- a-InGaZnO$_{4}$ (cooling rate 270 K/ps), Zn atom (neighbours O at 1.91 and 1.94 Å; H at 1.55 Å; nearest metal Zn at 2.95 Å; 1.55 Å from the defect) at an O vacancy with one H 2.1 Å away (charge -1; as H on metal; the missing O was bonded to 1 Ga and 3 Zn; the metals nearest to the vacant site are Ga at 1.7 Å, Zn at 1.8 Å, Zn at 2.0 Å, Zn at 2.6 Å and Zn at 2.7 Å): r2SCAN (remark: not checked against measurements; a learned potential made the glass; it may ionize in a larger cell; metals trap two of the electrons, and in HSE06 such forms are almost never as stable as charge +1; includes a lasting rearrangement of the glass; without the cell's charged background, about 0.2 eV higher per unit of positive charge; with the core hole its sign may differ) initial-state Zn 1s binding-energy shift (relative to its element's mean in the defect-free film) 0.56 eV, initial-state Zn 1s binding-energy shift (relative to the same atom without the defect) 0.46 eV
- amorphous indium gallium zinc oxide with an atomic ratio of In:Ga:Zn = 3:1:2, Zn atom (bonded to 4 O; 2.51 Å from the defect) at interstitial H (charge +1; as a hydroxyl; nearest metals Zn at 2.5 Å, In at 2.5 Å, In at 2.8 Å, In at 2.9 Å and Ga at 2.9 Å): r2SCAN (remark: not checked against measurements; a learned potential made the glass; without the cell's charged background, about 0.2 eV higher per unit of positive charge; with the core hole its sign may differ) initial-state Zn 1s binding-energy shift (relative to its element's mean in the defect-free film) 0.05 eV, initial-state Zn 1s binding-energy shift (relative to the same atom without the defect) 0.16 eV
- amorphous Ga-Zn oxide (Ga:Zn = 1:5), Zn atom (bonded to 4 O; 3.18 Å from the defect) at an O vacancy holding one H (charge +1; as H on metal; the missing O was bonded to 2 Ga and 1 Zn; nearest metals Ga at 1.9 Å, Ga at 2.0 Å, Zn at 2.6 Å, Zn at 3.0 Å and Zn at 3.4 Å): r2SCAN (remark: not checked against measurements; a learned potential made the glass; without the cell's charged background, about 0.2 eV higher per unit of positive charge; with the core hole its sign may differ) initial-state Zn 1s binding-energy shift (relative to its element's mean in the defect-free film) 0.11 eV, initial-state Zn 1s binding-energy shift (relative to the same atom without the defect) 0.20 eV
- amorphous indium gallium zinc oxide with an atomic ratio of In:Ga:Zn = 1:3:6, Zn atom (neighbours O at 1.98, 2.03, 2.13 and 2.39 Å; H at 1.69 Å; nearest metal Zn at 2.84 Å; 1.69 Å from the defect) at interstitial H (charge -1; as H on metal; nearest metals Zn at 1.7 Å, Zn at 1.9 Å, Zn at 2.0 Å, Zn at 3.1 Å and Zn at 3.4 Å): r2SCAN (remark: not checked against measurements; a learned potential made the glass; usually not the lowest form at this charge; includes a lasting rearrangement of the glass; without the cell's charged background, about 0.2 eV higher per unit of positive charge; with the core hole its sign may differ) initial-state Zn 1s binding-energy shift (relative to its element's mean in the defect-free film) 0.50 eV, initial-state Zn 1s binding-energy shift (relative to the same atom without the defect) 0.89 eV
- amorphous In-Zn-O with In:Zn = 1:3, Zn atom (neighbours O at 1.96, 2.07 and 2.09 Å; H at 1.67 Å; nearest metal Zn at 2.84 Å; 1.67 Å from the defect) at an O vacancy holding one H (charge -1; as H on metal; the missing O was bonded to 3 In and 1 Zn; nearest metals In at 1.6 Å, In at 2.0 Å, Zn at 2.3 Å, In at 2.7 Å and In at 3.6 Å): r2SCAN (remark: not checked against measurements; a learned potential made the glass; it may ionize in a larger cell; metals trap two of the electrons, and in HSE06 such forms are almost never as stable as charge +1; without the cell's charged background, about 0.2 eV higher per unit of positive charge; with the core hole its sign may differ) initial-state Zn 1s binding-energy shift (relative to its element's mean in the defect-free film) 0.25 eV, initial-state Zn 1s binding-energy shift (relative to the same atom without the defect) 0.05 eV
- amorphous In-Ga-Zn oxide (In:Ga:Zn = 5:1:6), Zn atom (bonded to 4 O and 1 H; to 4 O without the defect; 2.07 Å from the defect) at an O vacancy holding one H (charge -1; as H on metal; the missing O was bonded to 4 Zn; nearest metals Zn at 1.8 Å, Zn at 1.9 Å, Zn at 2.1 Å, Zn at 2.1 Å and Ga at 3.5 Å): r2SCAN (remark: not checked against measurements; a learned potential made the glass; it may ionize in a larger cell; metals trap two of the electrons, and in HSE06 such forms are almost never as stable as charge +1; without the cell's charged background, about 0.2 eV higher per unit of positive charge; with the core hole its sign may differ) initial-state Zn 1s binding-energy shift (relative to its element's mean in the defect-free film) 0.51 eV, initial-state Zn 1s binding-energy shift (relative to the same atom without the defect) 0.08 eV
- amorphous In-Zn-O with In:Zn = 2:1, Zn atom (bonded to 4 O; 3.76 Å from the defect) at an O vacancy holding two H (charge +2; as one H on metal and a hydroxyl; the missing O was bonded to 4 In; nearest metals In at 2.1 Å, In at 2.3 Å, In at 2.3 Å, In at 2.7 Å and Zn at 3.7 Å): r2SCAN (remark: not checked against measurements; a learned potential made the glass; without the cell's charged background, about 0.2 eV higher per unit of positive charge; with the core hole its sign may differ) initial-state Zn 1s binding-energy shift (relative to its element's mean in the defect-free film) -0.22 eV, initial-state Zn 1s binding-energy shift (relative to the same atom without the defect) -0.03 eV
- amorphous In-Zn-O with In:Zn = 1:1, Zn atom (bonded to 4 O; 2.59 Å from the defect) at an O vacancy holding two H (charge +2; as one H on metal and a hydroxyl; the missing O was bonded to 3 In and 1 Zn; nearest metals Zn at 1.8 Å, In at 2.2 Å, In at 2.3 Å, In at 2.8 Å and In at 3.0 Å): r2SCAN (remark: not checked against measurements; a learned potential made the glass; without the cell's charged background, about 0.2 eV higher per unit of positive charge; with the core hole its sign may differ) initial-state Zn 1s binding-energy shift (relative to its element's mean in the defect-free film) 0.12 eV, initial-state Zn 1s binding-energy shift (relative to the same atom without the defect) 0.15 eV
- amorphous indium gallium zinc oxide with an atomic ratio of In:Ga:Zn = 1:4:1, Zn atom (bonded to 4 O; 3.65 Å from the defect) at an O vacancy holding two H (charge +2; as one H on metal and a hydroxyl; the missing O was bonded to 1 In, 1 Ga and 1 Zn; nearest metals Ga at 2.1 Å, Zn at 2.2 Å, In at 2.7 Å, Ga at 2.8 Å and Zn at 3.1 Å): r2SCAN (remark: not checked against measurements; a learned potential made the glass; without the cell's charged background, about 0.2 eV higher per unit of positive charge; with the core hole its sign may differ) initial-state Zn 1s binding-energy shift (relative to its element's mean in the defect-free film) 0.08 eV, initial-state Zn 1s binding-energy shift (relative to the same atom without the defect) 0.14 eV
- amorphous indium gallium zinc oxide with an atomic ratio of In:Ga:Zn = 1:1:4, Zn atom (bonded to 5 O; 3.85 Å from the defect) at an O vacancy holding one H (charge +1; as H on metal; the missing O was bonded to 1 Ga and 2 Zn; nearest metals Ga at 1.8 Å, Zn at 2.1 Å, Zn at 2.8 Å, Zn at 3.2 Å and Zn at 3.3 Å): r2SCAN (remark: not checked against measurements; a learned potential made the glass; without the cell's charged background, about 0.2 eV higher per unit of positive charge; with the core hole its sign may differ) initial-state Zn 1s binding-energy shift (relative to its element's mean in the defect-free film) -0.20 eV, initial-state Zn 1s binding-energy shift (relative to the same atom without the defect) 0.03 eV
- amorphous Ga-Zn oxide (Ga:Zn = 2:1), Zn atom (bonded to 4 O; 2.49 Å from the defect) at an O vacancy holding two H (charge 0; as two H on metals; the missing O was bonded to 2 Ga and 1 Zn; nearest metals Ga at 1.7 Å, Ga at 1.9 Å, Zn at 2.0 Å, Zn at 3.0 Å and Ga at 3.1 Å): r2SCAN (remark: not checked against measurements; a learned potential made the glass; with the core hole its sign may differ) initial-state Zn 1s binding-energy shift (relative to its element's mean in the defect-free film) 0.20 eV, initial-state Zn 1s binding-energy shift (relative to the same atom without the defect) -0.05 eV
- amorphous indium gallium zinc oxide with an atomic ratio of In:Ga:Zn = 4:1:1, Zn atom (bonded to 5 O; 3.18 Å from the defect) at interstitial H (charge -1; as H on metal; nearest metals Zn at 1.7 Å, In at 1.9 Å, In at 3.1 Å, Zn at 3.2 Å and In at 3.2 Å): r2SCAN (remark: not checked against measurements; a learned potential made the glass; usually not the lowest form at this charge; without the cell's charged background, about 0.2 eV higher per unit of positive charge; with the core hole its sign may differ) initial-state Zn 1s binding-energy shift (relative to its element's mean in the defect-free film) -0.30 eV, initial-state Zn 1s binding-energy shift (relative to the same atom without the defect) 0.04 eV
- amorphous In-Zn oxide (In:Zn = 1:5), Zn atom (bonded to 3 O; to 4 O without the defect; 2.22 Å from the defect) at an O vacancy (charge +2; the missing O was bonded to 4 Zn; nearest metals Zn at 1.9 Å, Zn at 2.2 Å, Zn at 2.5 Å, Zn at 2.5 Å and Zn at 3.3 Å): r2SCAN (remark: not checked against measurements; a learned potential made the glass; without the cell's charged background, about 0.2 eV higher per unit of positive charge; with the core hole its sign may differ) initial-state Zn 1s binding-energy shift (relative to its element's mean in the defect-free film) 1.16 eV, initial-state Zn 1s binding-energy shift (relative to the same atom without the defect) 0.83 eV
- amorphous indium gallium zinc oxide with an atomic ratio of In:Ga:Zn = 2:1:3, Zn atom (bonded to 4 O; 3.97 Å from the defect) at an O vacancy holding one H (charge -1; as H on metal; the missing O was bonded to 3 In and 1 Zn; nearest metals In at 2.0 Å, Zn at 2.4 Å, In at 2.4 Å, In at 2.5 Å and Zn at 2.9 Å): r2SCAN (remark: not checked against measurements; a learned potential made the glass; metals trap two of the electrons, and in HSE06 such forms are almost never as stable as charge +1; includes a lasting rearrangement of the glass; without the cell's charged background, about 0.2 eV higher per unit of positive charge; with the core hole its sign may differ) initial-state Zn 1s binding-energy shift (relative to its element's mean in the defect-free film) 0.27 eV, initial-state Zn 1s binding-energy shift (relative to the same atom without the defect) -0.16 eV
- amorphous Ga-Zn-O with Ga:Zn = 1:1, Zn atom (bonded to 3 O; to 4 O without the defect; 2.56 Å from the defect) at an O vacancy holding one H (charge -1; as H on metal; the missing O was bonded to 1 Ga and 3 Zn; nearest metals Ga at 1.8 Å, Zn at 2.6 Å, Zn at 2.6 Å, Zn at 2.7 Å and Ga at 2.8 Å): r2SCAN (remark: not checked against measurements; a learned potential made the glass; metals trap two of the electrons; includes a lasting rearrangement of the glass; without the cell's charged background, about 0.2 eV higher per unit of positive charge; with the core hole its sign may differ) initial-state Zn 1s binding-energy shift (relative to its element's mean in the defect-free film) 0.92 eV, initial-state Zn 1s binding-energy shift (relative to the same atom without the defect) 0.90 eV
- amorphous indium gallium zinc oxide with an atomic ratio of In:Ga:Zn = 2:1:2, Zn atom (neighbours O at 1.85, 1.94, 2.02 and 2.04 Å; nearest metal Zn at 2.84 Å; 2.36 Å from the defect) at an O vacancy (charge +2; the missing O was bonded to 1 In, 1 Ga and 2 Zn; nearest metals Ga at 2.1 Å, Zn at 2.4 Å, In at 2.6 Å, Zn at 2.8 Å and In at 3.1 Å): r2SCAN (remark: not checked against measurements; a learned potential made the glass; includes a lasting rearrangement of the glass; without the cell's charged background, about 0.2 eV higher per unit of positive charge; with the core hole its sign may differ) initial-state Zn 1s binding-energy shift (relative to its element's mean in the defect-free film) 0.25 eV, initial-state Zn 1s binding-energy shift (relative to the same atom without the defect) 0.47 eV
- amorphous In-Ga-Zn oxide (In:Ga:Zn = 1:1:2), Zn atom (bonded to 4 O; 3.47 Å from the defect) at interstitial H (charge +1; as a hydroxyl; nearest metals Ga at 2.5 Å, In at 2.6 Å, In at 2.7 Å, Ga at 2.9 Å and Zn at 3.0 Å): r2SCAN (remark: not checked against measurements; a learned potential made the glass; without the cell's charged background, about 0.2 eV higher per unit of positive charge; with the core hole its sign may differ) initial-state Zn 1s binding-energy shift (relative to its element's mean in the defect-free film) -0.42 eV, initial-state Zn 1s binding-energy shift (relative to the same atom without the defect) 0.01 eV
- amorphous In-Zn-O with In:Zn = 5:1, Zn atom (bonded to 4 O; to 5 O without the defect; 2.55 Å from the defect) at interstitial H (charge -1; as a hydroxyl; nearest metals Zn at 2.5 Å, In at 2.7 Å, In at 2.9 Å, In at 2.9 Å and In at 3.1 Å): r2SCAN (remark: not checked against measurements; a learned potential made the glass; it may ionize in a larger cell; metals trap two of the electrons, and in HSE06 such forms are almost never as stable as charge +1; includes a lasting rearrangement of the glass; without the cell's charged background, about 0.2 eV higher per unit of positive charge; with the core hole its sign may differ) initial-state Zn 1s binding-energy shift (relative to its element's mean in the defect-free film) 0.50 eV, initial-state Zn 1s binding-energy shift (relative to the same atom without the defect) 0.20 eV
- amorphous indium gallium zinc oxide with an atomic ratio of In:Ga:Zn = 1:2:1, Zn atom (bonded to 4 O; 2.96 Å from the defect) at interstitial H (charge -1; as H on metal; nearest metals Ga at 1.6 Å, Ga at 2.7 Å, Zn at 2.7 Å, Zn at 3.0 Å and Zn at 3.3 Å): r2SCAN (remark: not checked against measurements; a learned potential made the glass; usually not the lowest form at this charge; without the cell's charged background, about 0.2 eV higher per unit of positive charge; with the core hole its sign may differ) initial-state Zn 1s binding-energy shift (relative to its element's mean in the defect-free film) -0.08 eV, initial-state Zn 1s binding-energy shift (relative to the same atom without the defect) -0.21 eV
- amorphous In-Zn-O with In:Zn = 1:2, Zn atom (bonded to 4 O; 3.71 Å from the defect) at an O vacancy holding one H (charge +1; as H on metal; the missing O was bonded to 4 Zn; nearest metals Zn at 1.9 Å, Zn at 1.9 Å, Zn at 2.0 Å, Zn at 2.5 Å and Zn at 3.5 Å): r2SCAN (remark: not checked against measurements; a learned potential made the glass; without the cell's charged background, about 0.2 eV higher per unit of positive charge; with the core hole its sign may differ) initial-state Zn 1s binding-energy shift (relative to its element's mean in the defect-free film) 0.48 eV, initial-state Zn 1s binding-energy shift (relative to the same atom without the defect) 0.10 eV
- amorphous Ga-Zn-O with Ga:Zn = 1:2, Zn atom (bonded to 4 O; to 5 O without the defect; 3.90 Å from the defect) at an O vacancy holding one H (charge +1; as H on metal; the missing O was bonded to 1 Ga and 3 Zn; nearest metals Ga at 1.8 Å, Zn at 2.0 Å, Zn at 2.3 Å, Zn at 3.1 Å and Ga at 3.4 Å): r2SCAN (remark: not checked against measurements; a learned potential made the glass; includes a lasting rearrangement of the glass; without the cell's charged background, about 0.2 eV higher per unit of positive charge; with the core hole its sign may differ) initial-state Zn 1s binding-energy shift (relative to its element's mean in the defect-free film) 0.18 eV, initial-state Zn 1s binding-energy shift (relative to the same atom without the defect) -0.01 eV
- amorphous indium gallium zinc oxide with an atomic ratio of In:Ga:Zn = 2:3:1, Zn atom (bonded to 4 O; 3.43 Å from the defect) at an O vacancy with one H 2.5 Å away (charge -1; as H on metal; the missing O was bonded to 2 Ga and 1 Zn; the metals nearest to the vacant site are Ga at 1.4 Å, Zn at 1.6 Å, Ga at 2.9 Å, Ga at 3.4 Å and Zn at 3.4 Å): r2SCAN (remark: not checked against measurements; a learned potential made the glass; metals trap two of the electrons, and in HSE06 such forms are almost never as stable as charge +1; without the cell's charged background, about 0.2 eV higher per unit of positive charge; with the core hole its sign may differ) initial-state Zn 1s binding-energy shift (relative to its element's mean in the defect-free film) -0.50 eV, initial-state Zn 1s binding-energy shift (relative to the same atom without the defect) 0.03 eV
- amorphous indium gallium zinc oxide with an atomic ratio of In:Ga:Zn = 3:1:1, Zn atom (bonded to 4 O and 1 H; to 5 O without the defect; 1.79 Å from the defect) at an O vacancy holding one H (charge +1; as H on metal; the missing O was bonded to 2 In and 2 Zn; nearest metals Zn at 1.7 Å, Zn at 1.8 Å, In at 2.5 Å, In at 2.7 Å and Zn at 3.6 Å): r2SCAN (remark: not checked against measurements; a learned potential made the glass; without the cell's charged background, about 0.2 eV higher per unit of positive charge; with the core hole its sign may differ) initial-state Zn 1s binding-energy shift (relative to its element's mean in the defect-free film) 0.72 eV, initial-state Zn 1s binding-energy shift (relative to the same atom without the defect) 0.77 eV
- amorphous indium gallium zinc oxide with an atomic ratio of In:Ga:Zn = 5:1:3, Zn atom (bonded to 4 O; 3.91 Å from the defect) at an O vacancy (charge +2; the missing O was bonded to 3 In and 1 Zn; nearest metals Zn at 2.1 Å, In at 2.5 Å, In at 2.6 Å, In at 2.8 Å and Zn at 3.1 Å): r2SCAN (remark: not checked against measurements; a learned potential made the glass; includes a lasting rearrangement of the glass; without the cell's charged background, about 0.2 eV higher per unit of positive charge; with the core hole its sign may differ) initial-state Zn 1s binding-energy shift (relative to its element's mean in the defect-free film) -0.06 eV, initial-state Zn 1s binding-energy shift (relative to the same atom without the defect) -0.35 eV